BiMnCa2O6 [C2/m] was studied in WC, where its density of states within about 0.2 eV of the Fermi level equals 0.277 states/eV per atom, its spin polarisation near the Fermi level equals 25.80 % and its largest spin moment on one atom equals 2.638 μB.
In2Se [P-3m1] was studied in BEEF-vdW, where its density of states within about 0.2 eV of the Fermi level equals 0.301 states/eV per atom and its mean Fermi velocity equals 8.804 10⁵ m/s.
Within LAK, CoGaAl [P42/mmc] is found to have a density of states within about 0.2 eV of the Fermi level of 0.434 states/eV per atom.
Within DFT-LDA, Sn4Ti5Hf [P4/m] (+1.5% biaxial (001) strain at constant perpendicular cell length) is found to have a density of states within about 0.2 eV of the Fermi level of 1.028 states/eV per atom.
TaNb4C5 [I4/m] was studied in LDA (VWN), where its density of states within about 0.2 eV of the Fermi level equals 0.366 states/eV per atom.
Within DFT (r2SCAN), Ni2CoFeMn2 [P3m1] (+3% [11-20]/[1-100] shear strain) is found to have a density of states within about 0.2 eV of the Fermi level of 0.650 states/eV per atom, a spin polarisation near the Fermi level of -55.41 %, a largest spin moment on one atom of 3.628 μB, an energy relative to the unstrained cell of 2.715 meV/atom and a shear stress of 2.462 GPa.
Ir3Ag2Co2 [Cm] (+0.8% biaxial strain parallel to (001)) was studied in DFT (PBEsol), where its density of states within about 0.2 eV of the Fermi level equals 1.150 states/eV per atom, its spin polarisation near the Fermi level equals -14.82 %, its largest spin moment on one atom equals 1.703 μB, its energy relative to the unstrained cell equals 1.442 meV/atom and its mean in-plane stress, positive in tension equals 1.973 GPa.
Within r2SCAN+SOC, SrWF6 [Fm-3m] is found to have a density of states within about 0.2 eV of the Fermi level of 1.337 states/eV per atom.
Ga3Zn4AgY2 [P-4m2] was studied in hybrid DFT (HSE06), where its density of states within about 0.2 eV of the Fermi level equals 0.283 states/eV per atom, its shear modulus (Hill average) equals 42.98 GPa, its Young's modulus (Hill average) equals 109.5 GPa, its elastic constant C11 equals 133.3 GPa, its elastic constant C12 equals 45.00 GPa and its elastic constant C13 equals 58.86 GPa.
Within DFT-LDA, CdU [P4/mmm] is found to have a density of states within about 0.2 eV of the Fermi level of 2.097 states/eV per atom, a mean Fermi velocity of 2.165 10⁵ m/s, a spin polarisation near the Fermi level of 23.06 % and a largest spin moment on one atom of 1.056 μB.
IrAgCuBr6 [R3] (+2.4% biaxial strain parallel to (0001)) was studied in DFT-LDA, where its density of states within about 0.2 eV of the Fermi level equals 1.043 states/eV per atom.
Within BEEF-vdW, Ta2Ru3 [C2/m] is found to have a density of states within about 0.2 eV of the Fermi level of 0.982 states/eV per atom.
Within AM05, cubic AlPt3 (+2% biaxial (111) strain at constant perpendicular cell length) is found to have a density of states within about 0.2 eV of the Fermi level of 0.727 states/eV per atom and a mean Fermi velocity of 3.731 10⁵ m/s.
Within HISS, MgTi2C [R3m] is found to have a density of states within about 0.2 eV of the Fermi level of 0.423 states/eV per atom and a mean Fermi velocity of 4.411 10⁵ m/s.
Within N12-SX, LaIr3Ni2 [P6/mmm] is found to have a density of states within about 0.2 eV of the Fermi level of 0.492 states/eV per atom.
TaW2TiSi4 [Pmm2] was studied in hybrid DFT (HSE06) (remark: doubtful), where its density of states within about 0.2 eV of the Fermi level equals 0.265 states/eV per atom.